Computed values

* Tl<sub>2</sub>CoGeO<sub>6</sub> (R3, rhombohedral): r²SCAN+U germanium 4s occupation number per atom 0.6, Ge 4s-band center vs. VBM (occupied states) -7.89 eV, germanium 4p occupation number per atom 0.9, Ge 4p-band center vs. VBM (occupied states) -4.96 eV, oxygen 2p occupation number per atom 5.0, O 2p-band center vs. VBM (occupied states) -2.98 eV
* Ca6As2PI3 (C2/m): r²SCAN+rVV10 arsenic 4s occupation number per atom 1.8, As 4s-band center vs. VBM (occupied states) -8.96 eV, arsenic 4p occupation number per atom 5.0, As 4p-band center vs. VBM (occupied states) -0.74 eV, phosphorus 3p occupation number per atom 5.0, P 3p-band center vs. VBM (occupied states) -0.90 eV
* ordered K<sub>0.5</sub>Na<sub>0.5</sub>PbAs (P3m1, trigonal): r²SCAN+rVV10 potassium 3p occupation number per atom 6.0, K 3p-band center vs. VBM (occupied states) -15.02 eV, lead 6s occupation number per atom 1.7, Pb 6s-band center vs. VBM (occupied states) -8.37 eV, lead 6p occupation number per atom 2.3, arsenic 4s occupation number per atom 1.7
* NaTeF<sub>5</sub> (Pnma, orthorhombic): r2SCAN meta-GGA tellurium 5s occupation number per atom 1.5, Te 5s-band center vs. VBM (occupied states) -7.35 eV, tellurium 5p occupation number per atom 1.5, Te 5p-band center vs. VBM (occupied states) -4.34 eV, fluorine 2p occupation number per atom 5.6, F 2p-band center vs. VBM (occupied states) -2.88 eV